Computed values

| Crystal | Space group | System | observed | Method | Remark | Result |
|---|---|---|---|---|---|---|
| tetragonal Mg-La-Cd compound Mg4LaCd | P4/mmm | - | - | AM05 | - | frequency of the lowest Γ-point optical mode (negative values denote imaginary frequencies) 63.77 cm^-1 |
| stannite CuInS4Zn2 | - | - | - | r2SCAN+D3(BJ)-ATM | doubtful | static relative permittivity 9.4 |
| rhombohedral BBe2F2FrO3 | R32 | -1% biaxial strain parallel to (0001) | - | PBEsol | - | frequency of the lowest Γ-point optical mode (negative values denote imaginary frequencies) 58.95 cm^-1; orientationally averaged electronic relative permittivity εr,∞ 2.423; long-wavelength refractive index n∞ averaged over polarisation directions 1.557; extraordinary minus ordinary refractive index -0.061 |
| orthorhombic CsH2IS | Pmma | constrained to the RbH2SI lattice | - | PBEsol | - | frequency of the lowest Γ-point optical mode (negative values denote imaginary frequencies) -25.50 cm^-1; orientationally averaged electronic relative permittivity εr,∞ 2.983; long-wavelength refractive index n∞ averaged over polarisation directions 1.727 |
| AlP | P42/mnm | -1.5% biaxial strain in the (100) plane | unstrained AlP (cubic, F-43m): smallest direct gap = 3.6 eV (4.2 K, at Γ point) | RS-DDH | - | computed smallest direct gap 2.848 eV |
| SrAl2Te4 | I422 | -2.25% biaxial strain in the (001) plane | - | PBEsol | without LO-TO splitting | highest phonon wavenumber at q = 0 (without LO–TO splitting) 342 cm^-1 |
| hexagonal AsCu2Te | P-6m2 | - | - | HSE06 | - | V/N 18.2 A^3/atom |
| hexagonal VSe2 (vanadium selenide) | P63mc | constrained to the VS2 lattice | - | r2SCAN+D3(BJ) | - | computed band-gap energy 0.00 eV |